Simulation summary

With MN15-L, we obtain for TiIn (space group Pmma) (remark: doubtful: the average over energy may be far from the value at the Fermi level itself, and can even change the other way) an electronic DOS in a window of about ±0.2 eV centered on the Fermi energy of 0.966 states/eV per atom.
With DFT (PBEsol), we obtain for monoclinic Mg2TiTaN4 (space group P2/m, No. 10) a minimum optical phonon frequency ω_min at the Γ point (imaginary modes negative) of 153.8 cm⁻¹, an electron-phonon coupling strength λ of 0.574 and an electronic mean free path at T = 300 K of 3.954 nm.
With DFT (PBEsol), we obtain for NiCuAl (space group Amm2) (on the lattice of NiCuGa) (remark: without LO-TO splitting) a top zone-centre optical mode of 377 cm⁻¹.
Calculations on InGaAl2N4 (space group I-4) with DFT (PBEsol) yield a minimum optical phonon frequency ω_min at the Γ point (imaginary modes negative) of 175.1 cm⁻¹.
Calculations on tetragonal WFe2Ni (space group P4/mmm, No. 123) with PET-OMat-S (machine-learned potential) yield a V/N of 11.7 A^3/atom.
With hybrid DFT (HSE06), we obtain for trigonal ordered LaTlS0.5Se1.5 (space group P3m1, No. 156) a calculated E_g (direct) of 2.949 eV.
With DFT (r2SCAN), we obtain for CuCd2AlS4 (space group I-4) an electron band mass of 0.19 m_0.
With DFT (r2SCAN), we obtain for GaAlBAs3 (space group P3m1) (at 2.5 GPa) a unit cell dimension a of 3.769 Å, a length of lattice vector c of 9.394 Å, a density ρ of 4.773 g/cm^3, a mean nearest-neighbor separation of 2.250 Å, a d_min(Al–first shell) of 2.368 Å and a distance from aluminum to the furthest atom in its first coordination sphere of 2.412 Å.